monoclinic intermetallic AgInSn [#8] | PET-OMat-S (machine-learned potential) | bulk modulus: 46 GPa